pristine Ir(111), surface Ir atom (bonded to 9 Ir, and to Mg of the adsorbate; level with the adsorbate-free surface's top heavy atom; one of 3 alike) beside reacted MgCp2 (split into C5H5Mg (on Ir) and C5H5 (on Ir)), coverage 0.98 × 10¹⁴ cm⁻² by r2SCAN+rVV10 (remark: other products may be lower) → shortest Ir–Ir bond length 2.68 angstrom, longest Ir–Ir bond length 2.76 angstrom, Ir–Mg bond length to the adsorbate 2.83 angstrom